According to RPBE, interstitial N at the coincidence interface of C54 TiSi2(001) with Si-terminated 3C-SiC(111) (one solute atom in 0.59 nm², cells matched 3:7 at the surfaces, in-plane twist 10.7°, SiC strains 1.6% and 1%, abc setting ordered shortest to longest) (remark: the same calculation in r2SCAN missed its lab check; an idealized interface, with no sites tried inside the SiC; may depend strongly on the coverage) has a Rice-Wang change in work of separation per solute atom, solute on the TiSi₂ fracture surface (negative if embrittling) of 0.04 eV. According to r2SCAN, Ar at the coincidence interface of Cu(111) with Ta-terminated trigonal Ta2N(0001) (one solute atom per 0.72 nm², matched at 13:9 surface cells, rotated by 13.9°, Ta2N strained by -1.2% and -1.2%) (remark: this method missed its lab check; an idealized interface, with no sites tried inside the Ta2N; the conductor would break within itself first) has a Rice-Wang change in work of separation per solute atom, solute on the Ta₂N fracture surface (negative if embrittling) of -5.69 eV and a change in interfacial work of separation ΔW_sep per area, solute on the Ta₂N side after fracture of -1.27 J m-2. At the PBEsol level, Y at the bcc Mo Σ3(110) twist grain boundary (one segregated atom for every 0.84 nm² of boundary) (remark: only its sign in r2SCAN was checked against measurements) shows a free-surface minus interface segregation energy per solute atom (Rice-Wang, negative = embrittling), with the most stable site on either fracture surface of -2.56 eV. According to r2SCAN, solute Ar at the Mo(110)/bcc-Ta(110) CSL heterointerface (one solute per 0.63 nm² of interface, lattice-matched at 9:8 surface cells with a 19.5° twist, mismatch strain of 1.1% and 1.1% taken up by Ta) (remark: this method missed its lab check; an idealized interface, with no sites tried inside the Ta; an atom of the conductor has entered the other material) has a change in Griffith work of interfacial separation per solute atom (Rice-Wang, negative if embrittling), solute on the molybdenum fracture surface of -8.29 eV and a work of separation with solute minus that without, per area (solute on the Mo side of the fracture) of -2.10 J m-2. At the PBEsol level, interstitial F at the metastable form of the coincidence interface of tetragonal MoSi2(110) with O-terminated α-quartz SiO2(0001) (one solute atom per 1.59 nm², matched at 9:7 surface cells, rotated by 19°, SiO2 strained by 4.4% and 4%) (remark: the same calculation in r2SCAN missed its lab check; an idealized interface, with no sites tried inside the SiO2; the partner has distorted; the clean interface may be only metastable; the conductor would break within itself first; the fracture surfaces are metastable; the bare oxygen-rich face may have a lower form) shows a Rice-Wang change in work of separation per solute atom, solute on the MoSi₂ fracture surface (negative if embrittling) of -0.34 eV. According to PBEsol, bcc W Σ5 (210)[001] symmetrical tilt grain boundary with Sn impurity (one segregated atom for every 0.90 nm² of boundary) (remark: only its sign in r2SCAN was checked against measurements) has a free-surface minus interface segregation energy per solute atom (Rice-Wang, negative = embrittling), with the most stable site on either fracture surface of -2.82 eV. At the r2SCAN level, C54 TiSi₂ with Co substituted on Si sites at the (101) twin boundary (1 solute atom per 0.80 nm², axes chosen with a < b < c) (remark: not checked against measurements; the host has moments that may be an artifact) shows a change in Griffith work of interfacial separation per solute atom (Rice-Wang, negative if embrittling), solute kept at the site where cleavage finds it of -0.45 eV, a change in work of separation per unit area (solute left in its as-cleaved position) of -0.09 J m-2 and a segregation energy at the free surface without solute redistribution after cleavage, zero at a substitutional site in bulk TiSi₂ (negative = segregates) of -1.48 eV. According to r2SCAN, interstitial F at the (11-21) twin boundary in WC-type TaN (one solute atom per 0.66 nm²) (remark: not checked against measurements; the host has moments that may be an artifact) has a free-surface minus interface segregation energy per solute atom (Rice-Wang, negative = embrittling), with the most stable site on either fracture surface of -5.25 eV, a ΔW_sep (solute at its lowest-energy fracture-surface site) of -1.28 J m-2 and a FS segregation energy of the solute from an interstitial site in bulk TaN, minimum-energy site on either fracture surface (negative = bound) of -6.36 eV. According to r2SCAN, C in an interstitial site of the (112) symmetric tilt grain boundary about [11̄0] in θ-CuAl₂ (one segregated atom for every 0.83 nm² of boundary) (remark: not checked against measurements; may depend strongly on the coverage; the fracture surfaces are metastable) has a free-surface minus interface segregation energy per solute atom (Rice-Wang, negative = embrittling), with the most stable site on either fracture surface of -0.21 eV, a ΔW_sep (solute at its lowest-energy fracture-surface site) of -0.04 J m-2 and a FS segregation energy of the solute from an interstitial site in bulk CuAl₂, minimum-energy site on either fracture surface (negative = bound) of -0.50 eV. At the r2SCAN level, Si in place of Hf at the (1̄11) twin boundary in m-HfO₂ (charge state 0, single solute atom in a 1.32 nm² boundary cell) (remark: not checked against measurements) shows a free-surface minus interface segregation energy per solute atom (Rice-Wang, negative = embrittling), with the most stable site on either fracture surface of 0.04 eV, a ΔW_sep (solute at its lowest-energy fracture-surface site) of 0.00 J m-2 and an E(solute at its most stable site on either fracture surface) − E(solute substituted in bulk HfO₂) of -1.43 eV. According to PBEsol, the Cu-for-Si substitution at the coincidence interface of Ti(0001) on tetragonal MoSi₂(110) (one solute per 0.71 nm² of interface, lattice-matched at 4:9 surface cells with a 0.1° twist, mismatch strain of 2.8% and 2.5% taken up by Ti) (remark: the same calculation in r2SCAN missed its lab check; an idealized interface, with no sites tried inside the Ti; a lower structure may exist; a lower, rearranged form isn't counted; the conductor would break within itself first) has a Rice-Wang change in work of separation per solute atom, solute on the MoSi₂ fracture surface (negative if embrittling) of -0.85 eV. According to PBEsol, interfacial Sn at coincident Ru(0001)/TaN(0001) (WC type, Ta-terminated) (1 solute per 1.01 nm², 16:13 surface unit cell match, twist angle 13.9°, TaN strain 2.2% and 2.2%) (remark: the same calculation in r2SCAN missed its lab check; an idealized interface, with no sites tried inside the TaN; the conductor would break within itself first) has a change in Griffith work of interfacial separation per solute atom (Rice-Wang, negative if embrittling), solute on the ruthenium fracture surface of -2.07 eV. At the RPBE level, Ti replacing Al at the coincidence heterointerface of Al₃Sc(111) and the Ta-terminated (0001) face of WC-prototype TaN (1 solute per 0.87 nm², 1:4 surface unit cell match, twist angle 0°, TaN strain -1.6% and -1.6%) (remark: the same calculation in r2SCAN missed its lab check; an idealized interface, with no sites tried inside the TaN; the conductor would break within itself first) shows a Rice-Wang change in work of separation per solute atom, solute on the Al₃Sc fracture surface (negative if embrittling) of 0.07 eV. At the RPBE level, B (interstitial) at the commensurate heterointerface of tetragonal-structure MoSi₂(110) and Ru(0001) (one solute per 1.24 nm² of interface, lattice-matched at 7:19 surface cells with a 4.2° twist, mismatch strain of 1.6% and 1.3% taken up by Ru) (remark: the same calculation in r2SCAN missed its lab check; an idealized interface, with no sites tried inside the Ru; the conductor would break within itself first) shows a change in Griffith work of interfacial separation per solute atom (Rice-Wang, negative if embrittling), solute on the ruthenium fracture surface of -0.48 eV. According to r2SCAN, interstitial B at the Si-terminated CoSi₂(111)/Ru(0001) coincidence interface (one solute per 0.86 nm² of interface, lattice-matched at 7:13 surface cells with a 5.2° twist, mismatch strain of 2% and 2% taken up by Ru) (remark: this method missed its lab check; an idealized interface, with no sites tried inside the Ru; it's nearly two separate defects in one place; on the faces it's nearly two separate defects; the conductor would break within itself first) has a Rice-Wang change in work of separation per solute atom, solute on the CoSi₂ fracture surface (negative if embrittling) of 0.40 eV and a change in interfacial work of separation ΔW_sep per area, solute on the CoSi₂ side after fracture of 0.07 J m-2. According to r2SCAN, manganese segregated at the Rh(111)∥TiN(001) coincidence interface (1 solute per 1.00 nm², 16:11 surface unit cell match, twist angle 4.3°, TiN strain 2.4% and -0.8%) (remark: this method missed its lab check; an idealized interface, with no sites tried inside the TiN; the host has moments that may be an artifact) has a change in Griffith work of interfacial separation per solute atom (Rice-Wang, negative if embrittling), solute on the rhodium fracture surface of -0.17 eV and a work of separation with solute minus that without, per area (solute on the Rh side of the fracture) of -0.03 J m-2. According to r2SCAN, interstitial B at the (011) twin boundary in MnP-type NiSi (one solute atom per 0.66 nm²) (remark: not checked against measurements) has a change in Griffith work of interfacial separation per solute atom (Rice-Wang, negative if embrittling), solute kept at the site where cleavage finds it of -0.94 eV, a change in work of separation per unit area (solute left in its as-cleaved position) of -0.23 J m-2 and a free-surface segregation energy from an interstitial site in bulk NiSi (negative if bound), solute left where the cleavage finds it of -1.44 eV. According to RPBE, Cu substituting for Ni at the Σ5 (310)[001] symmetric tilt grain boundary in fluorite NiSi₂ (one segregated atom for every 0.92 nm² of boundary) (remark: not checked against measurements; the fracture surfaces are metastable; the cut leaves faces that lie above the crystal's plain ones) has a change in Griffith work of interfacial separation per solute atom (Rice-Wang, negative if embrittling), solute kept at the site where cleavage finds it of 0.13 eV. According to r2SCAN, Zn at the Cu(111)/β-Si₃N₄(0001) coincidence interface (1 solute per 0.50 nm², 9:1 surface unit cell match, twist angle 0°, Si₃N₄ strain -0.3% and -0.3%) (remark: this method missed its lab check; an idealized interface, with no sites tried inside the Si3N4; the fracture surfaces are metastable; the conductor would break within itself first; holds only for this coverage, as the guest rebuilds the face; includes a transfer of charge that parted faces wouldn't have) has a Rice-Wang change in work of separation per solute atom, solute on the Si₃N₄ fracture surface (negative if embrittling) of -0.74 eV and a change in interfacial work of separation ΔW_sep per area, solute on the Si₃N₄ side after fracture of -0.24 J m-2. According to r2SCAN, ruthenium substituted on an Si site at the coincidence interface of tetragonal WSi₂(110) with Si-terminated 3C-polytype SiC(111) (1 solute per 0.71 nm², 4:9 surface unit cell match, twist angle 0.2°, SiC strain -1.7% and -2.5%) (remark: this method missed its lab check; an idealized interface, with no sites tried inside the SiC; includes a transfer of charge that parted faces wouldn't have) has a Rice-Wang change in work of separation per solute atom, solute on the SiC fracture surface (negative if embrittling) of 1.38 eV and a change in interfacial work of separation ΔW_sep per area, solute on the SiC side after fracture of 0.31 J m-2. At the rev-vdW-DF2 level, F at the CSL interface of Cu(111) with two graphene layers (one solute atom in 0.66 nm², cells matched 12:13 at the surfaces, in-plane twist 16.1°, graphene strains -1.5% and -1.5%) (remark: the same calculation in r2SCAN missed its lab check; an idealized interface, with no sites tried inside the graphene) shows a change in Griffith work of interfacial separation per solute atom (Rice-Wang, negative if embrittling), solute on the copper fracture surface of -0.36 eV. According to RPBE, Ta_Si at the (211) twin boundary in C11b MoSi₂ (one segregated atom for every 0.85 nm² of boundary) (remark: not checked against measurements) has a change in Griffith work of interfacial separation per solute atom (Rice-Wang, negative if embrittling), solute kept at the site where cleavage finds it of 1.26 eV. At the r2SCAN level, interfacial B in the Ir(111)/N-TaN(0001) coincidence interface (N-terminated TaN, WC structure type) (1 solute per 1.02 nm², 16:13 surface unit cell match, twist angle 13.9°, TaN strain 2.7% and 2.7%) (remark: this method missed its lab check; an idealized interface, with no sites tried inside the TaN; the fracture surfaces are metastable) shows a change in Griffith work of interfacial separation per solute atom (Rice-Wang, negative if embrittling), solute on the iridium fracture surface of -0.10 eV and a work of separation with solute minus that without, per area (solute on the Ir side of the fracture) of -0.02 J m-2. At the PBEsol level, Nb impurity at the Sigma 11 (113) symmetric tilt boundary about [11̄0] in fcc Cu (one segregated atom for every 0.85 nm² of boundary) (remark: only its sign in r2SCAN was checked against measurements) shows a free-surface minus interface segregation energy per solute atom (Rice-Wang, negative = embrittling), with the most stable site on either fracture surface of 0.03 eV.